Simulation summary

When monoclinic AgBiO$_2$ in P2$_1$/m (ion: Ag, by: vacancy, directions: 1) is calculated with a learned potential (on structures that it relaxed and DFT didn't), the migration barrier for Ag by vacancies along the easiest path, by a learned potential is 0.09 eV.